Calculated properties

ωB97M-V//r2SCAN+rVV10 with a CCSD(T) cluster correction predicts that the etch step (*NH)(*O)2SiF + H(g) → (*O)2SiHF + *NH• (H• breaking the Si-N back bond, from the Si side; NH in place of one of the site's O neighbours) on α-cristobalite SiO2(101) with 4.9 single silanols per nm² (1.63 nm² cell) (remark: not checked against measurements) has an adsorption energy before reaction (negative if bound) of -0.01 eV.
rev-vdW-DF2//r2SCAN+rVV10 gives the etch step (*Ge)2SiCl2 + Cl(g) → (*Ge)SiCl3 + *Ge• (Cl• breaking the Si-Ge back bond, from the Si side; once the site has reacted with 1 Cl2; Ge in place of two of the site's Si neighbours) on Si(100)-(2×1), with one Cl on each dimer atom (1.18 nm² cell) (remark: not checked against measurements; includes the strain of a crowded layer; without the halogen atom's spin-orbit coupling) an adsorption energy before reaction (negative if bound) of -0.51 eV.